{"formula": "CrTiN2", "sg": "P4/mmm", "case": "+1.2% uniaxial strain along [001]", "xc": "DFT (PBEsol)", "density of states within about 0.2 eV of the Fermi energy [states/eV per atom]": 0.399, "⟨v_F⟩ [10⁵ m/s]": 4.933, "spin polarization near E_F [%]": 3.36, "largest atomic spin magnetic moment [Bohr magnetons]": 2.309, "energy relative to the unstrained structure [meV atom⁻¹]": 2.260, "uniaxial stress (+ tensile, − compressive) [GPa]": 6.748}
{"formula": "NaAgB2C2", "sg": "P-3m1", "case": "with the lattice vectors of CuAgB2C2", "xc": "rev-vdW-DF2", "density of states within about 0.2 eV of the Fermi energy [states/eV per atom]": 0.234}
{"formula": "intermetallic LiPd4HgAl2", "sg": "R-3m", "xc": "DFT (PBEsol)", "density of states within about 0.2 eV of the Fermi energy [states/eV per atom]": 0.364}
{"formula": "lanthanum lutetium nickel oxide LaLuNi2O6", "sg": "Imm2", "case": "FM ordering", "xc": "DFT (PBEsol)", "density of states within about 0.2 eV of the Fermi energy [states/eV per atom]": 0.372, "spin polarization near E_F [%]": -15.84, "largest atomic spin magnetic moment [Bohr magnetons]": 0.222}
{"formula": "intermetallic TaVW2", "sg": "Pmmm", "xc": "WC", "density of states within about 0.2 eV of the Fermi energy [states/eV per atom]": 0.894, "⟨v_F⟩ [10⁵ m/s]": 5.021}
{"formula": "ZrTe2", "case": "sheet, +1% uniaxial strain along a shortest lattice vector", "xc": "DFT (PBEsol)", "density of states within about 0.2 eV of the Fermi energy [states/eV per atom]": 0.333, "energy relative to the unstrained structure [meV atom⁻¹]": 0.592, "uniaxial membrane stress (negative in compression) [N/m]": 0.464}
{"formula": "calcium ruthenium niobium oxide Ca2RuNbO6", "sg": "P4/mmm", "xc": "PW91", "density of states within about 0.2 eV of the Fermi energy [states/eV per atom]": 0.236, "spin polarization near E_F [%]": -51.42, "largest atomic spin magnetic moment [Bohr magnetons]": 0.855}
{"formula": "iron cobalt boride FeCoB2", "sg": "Pmn2_1", "case": "under biaxial strain of +3% in the (001) plane", "xc": "DFT (PBEsol)", "density of states within about 0.2 eV of the Fermi energy [states/eV per atom]": 0.643, "spin polarization near E_F [%]": -68.08, "largest atomic spin magnetic moment [Bohr magnetons]": 1.186, "energy relative to the unstrained structure [meV atom⁻¹]": 20.55, "⟨σ_∥⟩ (tension positive) [GPa]": 14.47}